Ca3SiBr2 in Immm, orthorhombic by AFQMC on cohesion (with the RPA's size correction) => AFQMC atomization energy per atom 3.56 eV atom⁻¹, correlation fraction of the cohesive energy (E_coh^corr/E_coh) 32 %
PbO in P4/nmm, tetragonal by AFQMC on cohesion (with the RPA's size correction) => AFQMC atomization energy per atom 4.286 eV atom⁻¹, correlation fraction of the cohesive energy (E_coh^corr/E_coh) 55 %; vs experimental value: cohesive energy 3.4214 eV per atom (red, 0 K)
CsLiZnO2 in I-4m2 by AFQMC on cohesion (with the RPA's size correction) => AFQMC atomization energy per atom 3.567 eV atom⁻¹, correlation fraction of the cohesive energy (E_coh^corr/E_coh) 44 %
zinc-blende GaP in F-43m by AFQMC on cohesion (with the RPA's size correction) => AFQMC atomization energy per atom 3.76 eV atom⁻¹, correlation fraction of the cohesive energy (E_coh^corr/E_coh) 45.7 %; vs experimental value: cohesive energy 3.56 eV per atom
Na2SiTeO6 in R3, rhombohedral by AFQMC on cohesion (with the RPA's size correction) => AFQMC atomization energy per atom 4.579 eV atom⁻¹, correlation fraction of the cohesive energy (E_coh^corr/E_coh) 45 %
CaInO2Cl in C2/m by AFQMC on cohesion (with the RPA's size correction) => AFQMC atomization energy per atom 4.64 eV atom⁻¹, correlation fraction of the cohesive energy (E_coh^corr/E_coh) 35 %
tetragonal perovskite SrSnO3 by AFQMC on cohesion (with the RPA's size correction) => AFQMC atomization energy per atom 5.18 eV atom⁻¹, correlation fraction of the cohesive energy (E_coh^corr/E_coh) 39.7 %
ilmenite MgSnO3 by AFQMC on cohesion (with the RPA's size correction) => AFQMC atomization energy per atom 5.01 eV atom⁻¹, correlation fraction of the cohesive energy (E_coh^corr/E_coh) 40 %
AuAsO4 in C2/c, monoclinic by AFQMC on cohesion (with the RPA's size correction) => AFQMC atomization energy per atom 3.70 eV atom⁻¹, correlation fraction of the cohesive energy (E_coh^corr/E_coh) 63.8 %
CuZn2AlS4 in I-42m, tetragonal by AFQMC on cohesion (with the RPA's size correction) => AFQMC atomization energy per atom 3.78 eV atom⁻¹, correlation fraction of the cohesive energy (E_coh^corr/E_coh) 38 %
huanzalaite (MgWO4) by AFQMC on cohesion (with the RPA's size correction) => AFQMC atomization energy per atom 6.153 eV atom⁻¹, correlation fraction of the cohesive energy (E_coh^corr/E_coh) 44 %
Ba2MgSeO6 in Fm-3m, cubic by AFQMC on cohesion (with the RPA's size correction) => AFQMC atomization energy per atom 4.76 eV atom⁻¹, correlation fraction of the cohesive energy (E_coh^corr/E_coh) 47 %
AlAs by AFQMC on cohesion (with the RPA's size correction) => AFQMC atomization energy per atom 3.90 eV atom⁻¹, correlation fraction of the cohesive energy (E_coh^corr/E_coh) 40.6 %; vs experimental value: cohesive energy 3.78 eV per atom (bulk 3D crystal)
AlPO4 in P21, monoclinic by AFQMC on cohesion (with the RPA's size correction) => AFQMC atomization energy per atom 5.88 eV atom⁻¹, correlation fraction of the cohesive energy (E_coh^corr/E_coh) 32 %
rock-salt BaO in Fm-3m by AFQMC on cohesion (with the RPA's size correction) => AFQMC atomization energy per atom 5.11 eV atom⁻¹, correlation fraction of the cohesive energy (E_coh^corr/E_coh) 40 %; vs experimental value: cohesive energy 5.0837 eV per atom (0 K)
Ca4Bi2O in I4/mmm, tetragonal by AFQMC on cohesion (with the RPA's size correction) => AFQMC atomization energy per atom 3.82 eV atom⁻¹, correlation fraction of the cohesive energy (E_coh^corr/E_coh) 39 %
SrBe2N2 in I4/mcm, tetragonal by AFQMC on cohesion (with the RPA's size correction) => AFQMC atomization energy per atom 4.91 eV atom⁻¹, correlation fraction of the cohesive energy (E_coh^corr/E_coh) 34 %
CuAlSeS in I212121 by AFQMC on cohesion (with the RPA's size correction) => AFQMC atomization energy per atom 4.127 eV atom⁻¹, correlation fraction of the cohesive energy (E_coh^corr/E_coh) 40 %
TlInSe2 in R-3m by AFQMC on cohesion (with the RPA's size correction) => AFQMC atomization energy per atom 3.19 eV atom⁻¹, correlation fraction of the cohesive energy (E_coh^corr/E_coh) 51.5 %
ZnBeSn2N4 in I-4, tetragonal by AFQMC on cohesion (with the RPA's size correction) => AFQMC atomization energy per atom 4.159 eV atom⁻¹, correlation fraction of the cohesive energy (E_coh^corr/E_coh) 52 %
TeO3 in R-3c, rhombohedral by AFQMC on cohesion (with the RPA's size correction) => AFQMC atomization energy per atom 3.56 eV atom⁻¹, correlation fraction of the cohesive energy (E_coh^corr/E_coh) 70 %
K2S2 in P-62m, hexagonal by AFQMC on cohesion (with the RPA's size correction) => AFQMC atomization energy per atom 3.063 eV atom⁻¹, correlation fraction of the cohesive energy (E_coh^corr/E_coh) 40 %
K2NaAs in P63/mmc, hexagonal by AFQMC on cohesion (with the RPA's size correction) => AFQMC atomization energy per atom 1.89 eV atom⁻¹, correlation fraction of the cohesive energy (E_coh^corr/E_coh) 53.7 %
LiSi2N3 in Cmc21, orthorhombic by AFQMC on cohesion (with the RPA's size correction) => AFQMC atomization energy per atom 5.62 eV atom⁻¹, correlation fraction of the cohesive energy (E_coh^corr/E_coh) 36 %
K3O(NO2) in I4cm, tetragonal by AFQMC on cohesion (with the RPA's size correction) => AFQMC atomization energy per atom 3.30 eV atom⁻¹, correlation fraction of the cohesive energy (E_coh^corr/E_coh) 57 %
AgAsO3 in R-3, rhombohedral by AFQMC on cohesion (with the RPA's size correction) => AFQMC atomization energy per atom 3.88 eV atom⁻¹, correlation fraction of the cohesive energy (E_coh^corr/E_coh) 59.4 %
CaMg2N2 in P-3m1, trigonal by AFQMC on cohesion (with the RPA's size correction) => AFQMC atomization energy per atom 3.888 eV atom⁻¹, correlation fraction of the cohesive energy (E_coh^corr/E_coh) 45 %
Ra3In2O5F2 in I4/mmm, tetragonal by AFQMC on cohesion (with the RPA's size correction) => AFQMC atomization energy per atom 4.79 eV atom⁻¹, correlation fraction of the cohesive energy (E_coh^corr/E_coh) 38 %
SrGeTeO6 in P312, trigonal by AFQMC on cohesion (with the RPA's size correction) => AFQMC atomization energy per atom 4.72 eV atom⁻¹, correlation fraction of the cohesive energy (E_coh^corr/E_coh) 47 %
α-ZnAl2S4 by AFQMC on cohesion (with the RPA's size correction) => AFQMC atomization energy per atom 4.22 eV atom⁻¹, correlation fraction of the cohesive energy (E_coh^corr/E_coh) 37 %
Mg6SiO8 in Fm-3m by AFQMC on cohesion (with the RPA's size correction) => AFQMC atomization energy per atom 5.47 eV atom⁻¹, correlation fraction of the cohesive energy (E_coh^corr/E_coh) 30.9 %
SiAsSe in C2/m, monoclinic by AFQMC on cohesion (with the RPA's size correction) => AFQMC atomization energy per atom 3.724 eV atom⁻¹, correlation fraction of the cohesive energy (E_coh^corr/E_coh) 52 %